Computed values

DFT-PBEsol gives In₂PAs [P3m1, #156] (using the In₂PSb cell parameters) a frequency of the lowest Γ-point optical mode (negative values denote imaginary frequencies) of 39.80 cm⁻¹.

r²SCAN+rVV10 gives BeCu2GeSeS3 [Cm] an effective mass of electrons of 0.35 m₀.

DFT-r2SCAN predicts that CrB-type tungsten monoboride (ε_[010] = -1.2%, uniaxial) has a longest B bond length in the first coordination shell of 1.866 Å and an avg. transverse strain εT of 0.389 %.

DFT-HSE06 gives NbRuMo₄ [Cmmm, #65] a formation enthalpy of 0.03 eV atom⁻¹.

vdW-DF-C09 predicts that La2AuZnSi2 [P-6m2] has a frequency of the lowest Γ-point optical mode (negative values denote imaginary frequencies) of 35.53 cm⁻¹.

DFT-HSE06 gives Mg₄ZnO₅ [I4/m, #87] (+1.5% equibiaxial strain in (100)) a theoretical energy gap of 5.06 eV.

MS-PBEl gives SrCaRh₂Zn [Imm2, #44] a mean atomic volume of 21.8 Å^3/atom.

B1WC predicts that Ca₃SnTe₄ [I4̄2m, #121] has a mean atomic volume of 43.5 Å^3/atom.

DFT-PBEsol predicts that AuGa2 [Ibam] has a theoretical energy gap of 0.00 eV. In the lab, AuGa2 (CaF2 type, Fm-3m) shows a band gap of 0 eV (a metal, no gap).

DFT-r2SCAN gives CdZnSeTe [Pmm2, #25] (+3% equibiaxial strain in (001)) a longest Cd bond length in the first coordination shell of 2.814 Å and a strain component in the direction normal to (001) of -3.861 %.

SevenNet-0 (machine-learned potential) predicts that SrNiSnN [P4/nmm, #129] has a G_VRH of 26.12 GPa, a Young's modulus (Voigt–Reuss–Hill average) of 70.77 GPa, an elastic constant C11 of 99.39 GPa, an elastic constant C12 of 51.22 GPa, an elastic constant C13 of 82.55 GPa and an elastic constant C33 of 157.8 GPa.

DFT-PBEsol predicts that Mg5ZnSe [P4/mmm] has an elastic constant C33 of 59.96 GPa, an elastic constant C44 of 4.91 GPa, a Voigt-Reuss-Hill Poisson ratio ν_VRH of 0.407, a longitudinal sound velocity vl (polycrystalline) of 4.192 km/s, a polycrystalline transverse sound velocity of 1.663 km/s and a θD from elastic constants of 201.1 K.

DFT (LDA) gives Ni2Cu2Ge [P-3m1] a density of electronic states g(E) within roughly 0.2 eV on either side of the Fermi level of 0.552 states/eV per atom.

DFT-PBEsol gives Mg₃HgSe₄ [P4̄3m, #215] a static k value of 9.8.

DFT-PBEsol predicts that MgLaPdSi₂ [I4̄m2, #119] has a mean atomic volume of 18.8 Å^3/atom.

rVV10 predicts that Ga₇AlTe₈ [P3m1, #156] has a formation enthalpy of -0.34 eV atom⁻¹.

DFT-r2SCAN gives spinel magnesium orthogermanate (ε_[001] = +3%, uniaxial) a frequency of the lowest Γ-point optical mode (negative values denote imaginary frequencies) of 199.2 cm⁻¹.

DFT-r2SCAN predicts that In5Ga2As7 [R3m] has a frequency of the lowest Γ-point optical mode (negative values denote imaginary frequencies) of 26.90 cm⁻¹, an orientation-averaged phonon thermal conductivity at 300 K of 14.75 W/mK, a 300 K lattice thermal conductivity (LTC) transverse to the c axis of 15.76 W/mK, a phonon thermal conductivity along the c-axis at 300 K of 12.73 W/mK and a mean κ_lat of the monoisotopic crystal at T = 300 K of 14.81 W/mK.

DFT (LDA) gives InB3Sb4 [P-4m2] a density of electronic states g(E) within roughly 0.2 eV on either side of the Fermi level of 0.133 states/eV per atom.

DFT-r2SCAN gives SnSi7 [I-42m] (-2% biaxial strain in the (001) plane) a strain component in the direction normal to (001) of 1.514 %.

vdW-DF gives TiOsIrAl [F4̄3m, #216] a mean atomic volume of 14.7 Å^3/atom.

DFT-r2SCAN predicts that AgGa₃As₂Se₂ [P4̄m2, #115] has a formation enthalpy of -0.48 eV atom⁻¹.

DFT-PBEsol predicts that Sc3Te2Se [P-3m1] (remark: without LO-TO splitting) has a highest-frequency Γ mode without LO–TO splitting of 247 cm⁻¹.

PET-OMat-S (machine-learned potential) gives Nb₂ZnC [P6₃/mmc, #194] a formation enthalpy of -0.36 eV atom⁻¹.